Calculated properties

Au3Cu5Sn8 [P3m1, No. 156], V(Sn)^{0} (site 6 of 8), 48-site supercell
functional: HSE06
DOS within ~0.4 eV of EF: 0.300 states/eV per atom

Y2ZrZn3 [P-3m1, No. 164], (10-10) slab, 12.6 Å thick film
functional: r2SCAN
DOS within ~0.2 eV of EF: 0.937 states/eV per atom

Cr3Si-type Nb3Si, Bi(Si), site fraction 1/16
functional: HISS
DOS within ~0.4 eV of EF: 0.729 states/eV per atom

Mg8In3 [C2/m, No. 12], (100) slab, 9.6 Å thick film
functional: r2SCAN
average nearest-neighbour interatomic distance: 3.049 Å
slab thickness d between the centres of the outermost atoms: 8.569 Å
shortest interatomic distance d_min: 2.999 Å

Mn4Al3Zn [I4/mmm]
functional: MACE-MPA-0 (machine-learned potential)
bulk modulus B0: 136 GPa

Ti2NiAl3 [P63/mmc, No. 194]
functional: PBEsol
elastic stiffness c13: 78.16 GPa
elastic stiffness c33: 258.7 GPa
elastic stiffness c44: 95.33 GPa
largest on-site spin moment: 0.496 μ_B
Poisson's ratio (Voigt–Reuss–Hill average): 0.211
polycrystalline P-wave velocity: 7.629 km s⁻¹

Ca2Ga7Ge [P-4m2, No. 115], V(Ga)^{0} (site 1 of 5), vs. pure elements, 30 atoms/cell
functional: r2SCAN
remark: doubtful
formation energy E_f: 0.51 eV

SbTeSe [P-1]
functional: PET-OMAD-S+D3(BJ) (machine-learned potential)
remark: doubtful
bulk modulus B0: 45 GPa

Ba3LaO4 [C2/m, No. 12], (010) slab, 9.4 Å thick film
functional: LDA
electron work function: 2.53 eV

RbAgF2 [R-3m, No. 166], (10-10) slab, 3.5 Å thick film
functional: HSE06
computed direct gap Eg,dir: 4.053 eV

Pd2Au3Cu [C2/m, No. 12]
functional: r2SCAN
DOS within ~0.4 eV of EF: 0.411 states/eV per atom

Pd7Te [Fm-3m, No. 225]
functional: SevenNet-l3i5 (machine-learned potential)
bulk modulus B0: 152 GPa

Mg3Ru3Ga2B [P31m, No. 157], Mn(Mg), site fraction 1/9
functional: PBEsol
substitutional energy: -0.01 eV

Ti3VC2P2 [P3m1]
functional: PET-MAD-S 1.6 (machine-learned potential)
wavenumber of the lowest-lying optical phonon at the Brillouin zone centre (negative if imaginary): 162.4 1/cm

In3Al4As5Sb2 [Cm]
functional: HSE06
computed largest energy gap near the Fermi level: 0.955 eV
computed occupied-unoccupied gap: 0.955 eV

TaWGe2Si2 [P4/mmm, No. 123]
functional: PBEsol
DOS within ~0.2 eV of EF: 0.246 states/eV per atom
Voigt–Reuss–Hill shear modulus: 156.3 GPa
VRH Young's modulus: 370.0 GPa
elastic stiffness c11: 326.6 GPa
elastic stiffness c12: 141.6 GPa
elastic stiffness c13: 98.45 GPa

Ti2C [P-62m, No. 189]
functional: MS-PBEl
ΔEf: -0.39 eV atom⁻¹

Gd2Pd4Si3Ge [Amm2, No. 38]
functional: HSE06
computed band gap: 0.00 eV

CdI2-type SiS2 [P-3m1], sheet, 2 layers
functional: PBEsol
harmonic mean of the directional hole effective masses: 0.327 mₑ

Ba2RhNi [R3m, No. 160], (11-20) slab, 4.2 Å thick film
functional: HSE06
magnetic moment: 0.23 μ_B/atom

TiV2MoO10 [P4, No. 75], F(i)^{0}, 28-site supercell
functional: r²SCAN+rVV10
total spin magnetic moment of the cell: 1 μ_B
largest on-site spin moment: 0.331 μ_B

LaRhGa4SiGe [P4mm]
functional: r2SCAN
DOS within ~0.4 eV of EF: 0.322 states/eV per atom
Voigt–Reuss–Hill shear modulus: 35.76 GPa
VRH Young's modulus: 95.50 GPa
formation energy referenced to the P4/mmm phases of LaRhGa4Si2 and LaRhGa4Ge2: -0.658 meV atom⁻¹
Poisson's ratio (Voigt–Reuss–Hill average): 0.336
polycrystalline P-wave velocity: 4.567 km s⁻¹

FeBi2F8 [C2/m, No. 12], (110) slab, 11.5 Å thick film
functional: HSE06
computed band gap: 3.33 eV

CoPt2Ni3 [P-3m1, No. 164]
functional: HSE06
DOS within ~0.2 eV of EF: 0.282 states/eV per atom
spin polarization P close to the Fermi level: -8.59 %